Simulation summary

| formula | symmetry | method | result |
|---|---|---|---|
| Pt2Ge | P4/nmm | r²SCAN | maximum ρλ over the transport axes 51.3 ×10⁻¹⁶ Ω m² |
| Rb2AcBiSe4 | P2/m | r²SCAN+rVV10 | n(Rb 4p) per atom summed over filled states 6.0; occupied Rb 4p band centre relative to the VBM -10.23 eV; n(Bi 6s) per atom summed over filled states 2.0; occupied Bi 6s band centre relative to the VBM -9.60 eV; n(Bi 6p) per atom summed over filled states 2.2; n(Ac 6d) per atom summed over filled states 1.8 |
| La2IrPd3Ge4 | P4mm | r²SCAN | real permittivity ε′ at 633 nm -4.4; imaginary part of the dielectric function at 633 nm 9.7 |
| CaLa2Te2 | P4/mbm | r²SCAN+rVV10 | 3d-projected local density of states at the Fermi level per eV per calcium atom 0.84; 5d-projected local density of states at the Fermi level per eV per lanthanum atom 1.17; 4f-projected local density of states at the Fermi level per eV per lanthanum atom 0.17; 5s-projected local density of states at the Fermi level per eV per tellurium atom 0.016; 5p-projected local density of states at the Fermi level per eV per tellurium atom 0.071 |
| MgPd9Ga2 | P4/mmm | r²SCAN | formation energy -0.45 eV per atom |
| Ta2Nb2Rh | I4/mmm | r²SCAN | atomic volume 17.1 A^3/atom |
| La2Ga2Si | Cmcm | r²SCAN | n(La 5d) per atom summed over filled states 2.1; occupied La 5d band centre relative to E_F -1.79 eV; n(La 4f) per atom summed over filled states 0.1; occupied La 4f band centre relative to E_F -1.51 eV; n(Ga 4s) per atom summed over filled states 1.0; occupied Ga 4s band centre relative to E_F -6.69 eV |
| Hf2Ta2Pd | I4/mmm | r²SCAN | DOS at E_F with SOC 0.82 per eV per atom |
| SrIr | P63/mmc | r²SCAN | imaginary part of the interband dielectric function at 3 eV 4.8; imaginary part of the interband dielectric function at 5 eV 6.7 |
| YInSn2Br8 | P2/m | r²SCAN+rVV10 | atomic volume 35.0 A^3/atom |
| BaMgAuZn2 | Imm2 | r²SCAN | minimum Zn–Zn interatomic distance 2.66 Å; shortest Mg–Au distance 2.71 Å; shortest Ba–Au distance 3.41 Å |
| TiTa3Ir4 | P4/mmm | r²SCAN | real permittivity ε′ at 633 nm 14; imaginary part of the dielectric function at 633 nm 18 |
| ScHfGe4 | Amm2 | r²SCAN | formation energy -0.54 eV per atom |
| BiSc4N3 | P63/mmc | r²SCAN | bulk modulus B 143 GPa |
| Hf2ZrP | Cmcm | r²SCAN | 44 component of the elastic stiffness tensor in Voigt notation 68.9 GPa; 55 component of the elastic stiffness tensor in Voigt notation 97.2 GPa; 66 component of the elastic stiffness tensor in Voigt notation 78.1 GPa |
| La2FeRu2 | Immm | r²SCAN | formation energy -0.13 eV per atom |
| Sr3Zn2 | P4/mbm | r²SCAN | bulk modulus B 22 GPa |
| Nb3W2Mo3 | Immm | r²SCAN | ⟨V_Bader⟩(Nb) 14.8 Å^3; ⟨V_Bader⟩(W) 18.2 Å^3; ⟨V_Bader⟩(Mo) 17.0 Å^3 |
| SrPbGeS4 | P21/m | r²SCAN+rVV10 | average Bader charge of Sr 1.56 e; average Bader charge of Pb 1.18 e; average Bader charge of Ge 1.38 e; average Bader charge of S -1.03 e |
| ZrTe2Br2 | C2/m | HSE | theoretical smallest direct band-gap energy E_g,dir 0.82 eV; theoretical band gap in the presence of spin-orbit coupling 0.71 eV; theoretical lowest direct bandgap including spin-orbit interaction 0.77 eV |
| Nb3GaN | Cmcm | r²SCAN | small-sphere absorption in water over the 400–700 nm range 12 μm²/μm³; small-sphere absorption in water over the 700–1350 nm range 4.1 μm²/μm³ |
| Rb2ZrBr2Cl4 | I4/mmm | r²SCAN+rVV10 | in-plane electron effective mass m*_ab 2.8 m_e; m_e* along c 1.2 m_e |
| Ti5Sn2As2 | Cmce | r²SCAN | n(Ti 3d) per atom summed over filled states 3.0; occupied Ti 3d band centre relative to E_F -1.79 eV; n(Sn 5s) per atom summed over filled states 1.4; occupied Sn 5s band centre relative to E_F -7.83 eV; n(Sn 5p) per atom summed over filled states 3.1; occupied Sn 5p band centre relative to E_F -2.66 eV |
| BaMgZn2F8 | P-1 | r²SCAN | n(Ba 5p) per atom summed over filled states 5.9; occupied Ba 5p band centre relative to the VBM -9.26 eV; n(Zn 3d) per atom summed over filled states 9.9; occupied Zn 3d band centre relative to the VBM -3.06 eV; n(F 2p) per atom summed over filled states 5.8; occupied F 2p band centre relative to the VBM -2.28 eV |
| Ca3ReO6 | P21/c | r²SCAN | ⟨V_Bader⟩(Ca) 11.6 Å^3; ⟨V_Bader⟩(Re) 9.3 Å^3; ⟨V_Bader⟩(O) 13.9 Å^3 |
| Ga4Al2Bi | C2/m | r²SCAN | bare conduction-electron plasma energy E_p 8.42 eV; unscreened plasma energy (minimum over polarisation directions) 7.31 eV; position of the lowest plasmon resonance 14.17 eV; LSPR quality factor −ε′/ε″ (λ = 633 nm) 1.5; α_s (opaque sample) 14 %; VLT (10 nm film) 9 % |
| C22H12F8N6NiO2 | P-1 | r²SCAN+rVV10 | Ni-site V_zz -15.5 ×10²¹ V/m²; asymmetry parameter of the electric field gradient at Ni 0.43; Ni quadrupolar coupling constant C_Q (absolute value) 60.6 MHz; position of the highest-frequency peak in the nickel NQR spectrum 31.2 MHz; O-site V_zz -15.2 ×10²¹ V/m²; asymmetry parameter of the electric field gradient at O 0.05 |
| YAgAu3 | P21/m | r²SCAN | DOS at E_F with SOC 0.32 per eV per atom |
| ordered YSb0.25As0.5P0.25 | P2/m | r²SCAN+rVV10 | mean imaginary part of the interband dielectric function from 800 to 2500 nm 7.6 |
| ordered K0.5Na0.5TlO | Cm | r²SCAN | Na quadrupolar coupling constant C_Q (absolute value) 3.40 MHz; position of the highest-frequency peak in the sodium NQR spectrum 1.70 MHz |
| MgPtTe2 | Immm | r²SCAN+rVV10 | DOS at E_F with SOC 0.14 per eV per atom |
| TlGeIO6 | P312 | r²SCAN | E above hull 55 meV atom⁻¹; cohesive energy per atom 3.58 eV per atom; volumetric mass density 5.93 g/cm^3; ΔH_f (incl. SOC) -0.855 eV per atom |